First-principles data

The band of the Si-O stretch of OH bonded to Si (mixed with the bend of OH bonded to Si; motion of the slab's own bonds; 6 modes per cell) at the reacting site after the step O-SiMe3* + [AlMe2(OiPr)]2 → O-Al2Me3(OiPr)2* + SiMe4 (earlier: SiMe3(NMe2) binds at O-H and loses NMe2 as HNMe2) on hydroxylated (101) face of α-cristobalite SiO2 with 4.9 OH nm⁻² present as single silanols (computational cell 1.6 nm² in area) was studied in rev-vdW-DF2 (remark: such values missed their lab check in r2SCAN+rVV10; the product may have lower forms), where its intensity-weighted ⟨ν̃_harm⟩ equals 894 cm-1. Within HSE06, nitrogen on the oxygen site with added fluorine near the interface of a-SiO2 on a-InGaZnO4 (1.3 Å into the a-InGaZnO4 from interface 1) (remark: one site in one model; its depth differs with its charge; not checked against measurements) is found to have a binding energy (positive if bound) relative to interstitial F 5.1 Å into the amorphous InGaZnO4, Fermi level at the CBM of amorphous InGaZnO4 of -0.20 eV. Within HSE06 on r2SCAN geometries, a Ga atom (bonded to 4 O at 1.79 to 1.88 Å) in amorphous Ga2O3 (defect-free, quenched sample 8) (remark: such values missed their lab check; a learned potential made the glass; the sign means little, as η is near 1) is found to have a nuclear quadrupole coupling constant C_Q of ⁷¹Ga of -13.0 MHz. C on O's site in HfO2 [Pca21] (on the O site with 4 Hf neighbours at a mean 2.18 Å, net spin 0 μB at charge +4 and 1 μB at charge +3, in a metastable form at charge +3) was studied in r²SCAN (remark: it has rearranged away from the named sites; such values missed their lab check), where its reorganisation energy λ for q = +4, starting at the q = +3 equilibrium geometry equals 1.31 eV, its Huang–Rhys factor on the q = +4 potential energy surface, starting from the q = +3 structure equals 64, its ħΩ (charge +4, +4/+3 configuration coordinate) equals 17 meV, its ħΩ (charge +3, +4/+3 configuration coordinate) equals 17 meV and its emission linewidth at 0 K for hole capture by the +3 charge state equals 0.46 eV. The reaction O(surface) + 2 HF(g) → 2 F(surface) + H2O(g) on initially bare tetragonal SrTiO3(001), SrO-ended, after replacing 7.4 O per nm² by 2 F each (1.21 nm² cell) was studied in rev-vdW-DF2//r2SCAN+rVV10 (remark: not checked against measurements; a rebuilt layer, which a real surface needn't reach), where its mean differential reaction energy over the range from zero to this coverage equals -2.30 eV and its mean ΔE_rxn from 5.0 nm⁻² up to this coverage equals -1.88 eV. The band of the antisymmetric C-H stretch of CH3 bonded to N (the lower in wavenumber of 2 such; 9 modes per cell) at the reacting site after the step S-H* + Hf(NMe2)4 → S-Hf(NMe2)3* + HNMe2 on Ge(100)-(2×1), with one SH and one H on each dimer, and every SH on the same side of the row (1.3 nm² cell) was studied in r2SCAN+rVV10 (remark: not checked against measurements; the product may have lower forms), where its IIR per cell (E ⊥ surface) equals 130 km/mol. Within r2SCAN on r2SCAN+rVV10 geometries, an F atom (in C2F3; bonded to C; F-C 1.31 Å) of reacted hexafluorobutadiene (split into C2F3 (on N and Si), C2F2 (on N and Si) and F (on Si)) on clean (0001) surface of β-Si3N4 (adsorbed at an areal density of 0.67/nm²) (remark: the surface is metastable, as it has a lower form; other products may be lower; less sure, as electrons probably drifted into a level that the hole pulls down) is found to have a Bader atomic charge q(F) in the core-hole final state, hole charge counted of 0.05 e and a number of electrons gained by the adsorbate on core-hole formation from Bader analysis, which overestimates the charge transfer of 0.59. Within B3LYP-D4/C-PCM, transition state 3 in the aqueous-phase Si–Ge scission of the SiGe model cluster Si(GeH3)(OH)2-GeH3 by HF (4 further explicit waters, etchant at 1 mol/L, associative path; at this point: H transfer) is found to have a Si–Ge(leaving group) distance of 4.605 Å and an imaginary frequency magnitude of 532 cm-1. Within ωB97X-D3(BJ), gaseous Fe(CO)4(PMe3) (name: tetracarbonyl(trimethylphosphine)iron) is found to have an E_ZPE of 4.117 eV. the gas-phase formation of WBr2F3 and HBr from WBr3F2 and HF by protonolysis was studied in ωB97X-D3(BJ), where its change in entropy from reactants to products at 298 K and 1 bar equals 13.4 J/(mol K) and its ZPE contribution to the enthalpy of reaction equals -5.0 kJ mol⁻¹. the WSSe/WSSe bilayer (AbA BcB, bottom layer Se-W-S, top layer S-W-Se, both read upward) (with -4% biaxial strain applied, stacking notation starts at the bottom, capitals mark anions) was studied in optB86b-vdW (remark: not checked against measurements), where its change in electrostatic potential from the bottom vacuum to the top vacuum equals -56.3 mV, its interlayer shear mode frequency in the rigid-layer approximation equals 15.5 cm-1, its interlayer breathing frequency ωLB in the rigid-layer model equals 26.6 cm-1, its VB1–VB2 splitting at K equals 59 meV and its ΔV (electrostatic potential averaged over atomic sites, top layer − bottom layer) equals -54.4 mV. Within HSE06 on r2SCAN geometries, a metal with a share of the trapped electrons at an O vacancy (charge 0) in amorphous In-Ga-Zn oxide (In:Ga:Zn = 1:2:1) (remark: such values missed their lab check; a learned potential made the glass; some sites include a lasting rearrangement of the glass) is found to have a zinc-67 quadrupolar coupling magnitude C_Q averaged across 5 sites where the atom is zinc of 17.9 MHz, a smallest magnitude of C_Q = e²qQ/h for ⁶⁷Zn among 5 sites where the species is Zn of 9.6 MHz, a maximum magnitude of the ⁶⁷Zn quadrupolar coupling constant C_Q over 5 sites where that atom is Zn of 29.7 MHz, a 1σ spread in the magnitude of C_Q(⁶⁷Zn) across 5 Zn sites of 7.8 MHz, a mean absolute ⁷¹Ga quadrupolar coupling constant C_Q over 38 sites where that atom is Ga of 20.0 MHz and a smallest magnitude of the ⁷¹Ga quadrupole coupling constant C_Q over 38 sites where the metal is Ga of 6.4 MHz. the ZrCl4 + BBr3 → ZrBrCl3 + BBr2Cl ligand-exchange transition state in the gas phase (S = 0 pathway, step 1 of 2) was studied in ωB97X-D3(BJ), where its Zr-Cl bond length (bond that breaks during the reaction) equals 2.42 Å, its MBO of the Zr–Cl bond that breaks in the reaction equals 0.86, its B-Br bond length (bond that breaks during the reaction) equals 1.98 Å, its MBO of the B–Br bond that breaks in the reaction equals 1.01, its distance between the Zr and Br atoms that become bonded in the reaction equals 2.88 Å and its bond order (Mayer) of the Zr–Br bond formed on going from reactants to products equals 0.40. A Fe substitutional on Al in Al7BN8 [#8] (ordered alloy, 4-fold N-coordinated 4b site, mean host bond length 1.90 Å, pure-element chemical potentials) was studied in r2SCAN with HSE06 band edges (remark: not checked against measurements), where its energy of defect formation with the Fermi level at the gap centre equals 3.47 eV and its defect charge state q (EF at midgap) equals 0.00 e. zirconium nitride [#225] (shear plane (110), shear direction [1-10], constant isotropic confining pressure 4 GPa, all other stresses relaxed, stress and strain zeroed after pressurization) was studied in r²SCAN, where its strain enthalpy at 1.4% shear strain equals 1.6 meV/atom, its strain enthalpy at 3.5% shear strain equals 10.2 meV/atom, its strain enthalpy at 7% shear strain equals 40.9 meV/atom and its strain enthalpy at 10.5% shear strain equals 90.3 meV/atom. Within r2SCAN-D4/SMD//B3LYP-D4, the aqueous cleavage of the Si-O bond of Si(CH3)2-O in the ring Si(CH3)2O(SiH2O)2 (a cluster model of a low-k organosilicate) by HF with H3O⁺ (3 additional explicit water molecules, 1 M preassociated etchant, direct pathway without adduct formation) (remark: this method missed its lab check) is found to have an overall free-energy barrier ΔG‡ (25 °C, largest climb from the reactants or any earlier minimum) of 83.5 kJ mol⁻¹ and a per-bond log10 TST rate (rate in s⁻¹) for 1 M preassociated etchant at T = 25 °C of -1.8. gaseous SeH(NiPr2) (name: (diisopropylamido)hydridoselenium) was studied in ωB97X-D3(BJ), where its distance from central Se to ligand H equals 1.482 Å, its Se-N internuclear distance equals 1.820 Å and its H–Se–N valence angle equals 101 degrees. Within RPBE on PBEsol geometries, Zr replacing W at a ⟨100⟩ dislocation of edge character in tungsten [#229] (b = ⟨100⟩, ξ ∥ ⟨011⟩, (011) glide plane, defect repeated periodically every 8.9 Å along the line) (remark: the same calculation in r2SCAN missed its lab check) is found to have a dislocation binding energy Eb (Eb > 0 means attraction) of 1.42 eV. the decomposition of AlCl3* to AlCl2* + Cl* over aluminum-terminated Al3Ti(110) with preadsorbed fluorine (15.0 atoms/nm²) (slab area 1.4 × 10⁻¹⁴ cm² per cell) was studied in rev-vdW-DF2 (remark: the saddle has no imaginary mode on a rigid slab; the surface itself rearranges; counts from the reactant's rearranged layer; may include a further rebuilding of the surface), where its transition-state Al–Cl bond length for the bond being broken equals 4.37 Å, its net atomic Bader charges summed over the adsorbate in the transition state equals 0.12 e and its zero-point energy correction to the forward activation energy equals 0.00 eV. The etch step F2(g) → F (on 1 O) + F (on 1 Sn) (F2 breaking its F-F bond) on bare (110) surface of rutile SnO2 (simulation box with 1.29 nm² in-plane area) was studied in RPBE//r2SCAN+rVV10 (remark: not checked against measurements; sensitive to the slab's thickness), where its reaction energy from separated reactants to product equals -2.09 eV. Within r2SCAN+rVV10, a freestanding ZrO2 membrane with (011) faces and 12 cation layers, derived from the centrosymmetric Pbcn polymorph (pristine surface, indexed using lattice parameters 5.0, 5.6 and 5.2 Å) (remark: not checked against measurements; the Pbcn crystal isn't quite a minimum; it may have no barrier to the lower form; only metastable) is found to have an ECN of cation layer 1 from each surface, averaged over the two sides of 4.3, an ECN of cation layer 2 from each surface, averaged over the two sides of 5.4, an ECN of cation layer 3 from each surface, averaged over the two sides of 5.7, an ECN of cation layer 4 from each surface, averaged over the two sides of 5.7, an ECN of cation layer 5 from each surface, averaged over the two sides of 5.7 and an ECN of cation layer 6 from each surface, averaged over the two sides of 5.7. Within RPBE on rescaled r2SCAN geometries, cleavage along a (111) plane doped with Pd at Rh sites in rhodium metal [#225] (4.0 Pd atoms/nm² (1 per 4 primitive surface cells), charge-neutral supercell, cleaved between atomic layers 2.19 Å apart) (remark: the same calculation in r2SCAN missed its lab check; may be of another magnetic state) is found to have a change in relaxed cleavage energy per palladium atom (energy of segregation from the crystal to the cleaved surface, negative means embrittlement) of -0.45 eV and a relative change in relaxed work of separation with respect to the pure crystal of -7.7 %. H2O2(aq) oxidation of the Si–C bond of the SiC or SiCO cluster model SiF3–CH2SiH3 (multistep oxidation in 1 M etchant with 3 extra explicit solvent waters) was studied in LC-ωPBE-D3(BJ)/SMD//B3LYP-D4 (remark: this method missed its lab check), where its Gibbs free energy of association of the separated reactants into the reactant complex at 25 °C equals 34.6 kJ mol⁻¹, its Gibbs free energy of the intermediate (adduct) relative to the separated reactants at 25 °C equals 50.7 kJ mol⁻¹, its Gibbs energy of the second transition state relative to the separated reactants (Si-O forms, C-O forms, Si-C breaks, O-O breaks and H transfer, 25 °C) equals 154.3 kJ/mol and its Gibbs free energy change from the separated reactants to the product complex at 25 °C equals -283.7 kJ mol⁻¹. Within r²SCAN, a Ga atom (bonded to 4 O; 1.86 Å from the defect) at an O vacancy (charge +2; the missing O was bonded to 3 Ga; nearest metals Ga at 1.9 Å, Ga at 2.8 Å, Ga at 2.9 Å, Ga at 3.1 Å and Ga at 3.6 Å) in amorphous Ga-Zn oxide (Ga:Zn = 5:1) (remark: such values missed their lab check; a learned potential made the glass; includes a lasting rearrangement of the glass) is found to have a nuclear quadrupole coupling constant C_Q of ⁷¹Ga of 22.3 MHz and an EFG asymmetry parameter η of 0.25. N2H4 adsorbed on ethylbenzene-precovered Ru(10-15) (1.8 PhEt/nm²) (1.69 nm² cell, PhEt: ethylbenzene) was studied in rev-vdW-DF2 (remark: this method missed its lab check on clean surfaces), where its adsorbate binding energy (negative = attractive) equals -1.43 eV. Within harmonic transition-state theory on RPBE//rev-vdW-DF2, H2* → 2 H* on Al/Sc-terminated Al3Sc(111) at 6.0 I nm⁻² precoverage (slab area 1.16 × 10⁻¹⁴ cm² per cell) is found to have a log₁₀ of the forward rate constant kf (s⁻¹) at 200 °C of 2.9, a log₁₀ of the forward rate constant kf (s⁻¹) at 300 °C of 4.1, a log₁₀ of the forward rate constant kf (s⁻¹) at 400 °C of 4.8, a log10 kb (s⁻¹ per site, unit coverages) at 300 °C of 5.3 and a log10 of the reactive sticking coefficient at 300 °C, neglecting site blocking by the layer of -8.0. An Os substitutional on C in dimolybdenum carbide [#60] was studied in RPBE on r2SCAN geometries (remark: not checked against measurements), where its solution energy of Os relative to bulk Os and diamond equals 5.52 eV. Within optB88-vdW on rev-vdW-DF2 geometries, an ordered monolayer of the phosphonic acid C6H2F5O3P (R-PO(OH)2 → RPO3H* + ½ H2, R = pentafluorophenyl) on bare (100) surface of TiN (areal density 2.8 nm⁻², 1-molecule supercell) (remark: this kind of calculation missed its lab check; such changes were mostly too negative; noisy by about 0.05 eV) is found to have a work function difference (coated minus uncoated) of 1.00 eV. An Er substitutional on Zn in zinc telluride [#216] (each chemical potential set to the energy per atom of the pure element) was studied in r2SCAN+rVV10 with HSE06 band edges (remark: the guest's 4f shell is frozen; not checked against measurements), where its energy of defect formation with the Fermi level at the gap centre equals -0.81 eV and its defect charge state q (EF at midgap) equals 1 e. Within optB88-vdW//rev-vdW-DF2, ZrF4(ads) → ZrF3(ads) + F(ads) on Al-terminated D023-ZrAl3(110) (remark: this method puts whole depositions too far uphill) is found to have a ΔrE for separately adsorbed species of 0.75 eV. Within LAK ΔSCF on r2SCAN geometries, an O atom (of a hydroxyl; neighbours Ga at 1.86 Å (which has 5 O), Zn at 1.94 Å (4 O); H at 0.983 Å; 0.98 Å from the defect) at interstitial H (charge -1; as a hydroxyl; nearest metals Zn at 2.4 Å, Ga at 2.5 Å, Ga at 2.6 Å, Zn at 2.7 Å and Ga at 3.0 Å) in amorphous Ga-Zn-O with Ga:Zn = 1:1 (remark: a learned potential made the glass; metals trap two of the electrons; includes a lasting rearrangement of the glass; without the cell's charged background, about 0.2 eV higher per unit of positive charge) is found to have an O 1s XPS binding energy shift vs. the mean over O atoms in the defect-free film of 0.96 eV. Ta in an interstitial position in ordered In0.25Al0.75As [#215] (atomically ordered alloy, growth limit most favourable to defect formation, tantalum chemical potential of -0.49 eV measured from the element) was studied in r2SCAN with HSE06 band edges (remark: a lower state may be missing; not checked against measurements), where its defect formation energy of the +2 charge state for EF at the valence band edge equals 2.16 eV, its defect formation energy of the +1 charge state for EF at the valence band edge equals 3.27 eV, its defect formation energy of the 0 charge state for EF at the valence band edge equals 4.82 eV, its defect formation energy of the -1 charge state for EF at the valence band edge equals 6.85 eV and its energy of defect formation with the Fermi level at the gap centre equals 4.31 eV.